Task: estimate the r2SCAN result for C6 Ca1 N6 O6 Ra2 (space group R-3).
Answer: hole mass (in the ab plane) 5.6 m_e and hole mass (along c) 49 m_e

Q: What does r²SCAN with spin–orbit coupling give for Ca1 Hg2 O6 Te1 (space group R-3)?
A: The valence spin splitting is 0.00 meV, the valence spin splitting coefficient α is 0.00 eV Å, the conduction spin splitting is 0.00 meV and the conduction spin splitting coefficient α is 0.00 eV Å.

Q: What does r2SCAN give for As1 Ba1 O6 Sb1 (space group P312)?
A: The formation energy is -1.98 eV/atom.

Q: What does r2SCAN give for yttrium nickel phosphide (YNi<sub>4</sub>P<sub>2</sub>) (space group P4<sub>2</sub>/mnm)?
A: The colour CIELAB (L*) is 74, the colour CIELAB (a*) is 3, the colour CIELAB (b*) is 8 and the colour CIELAB (C*) is 8.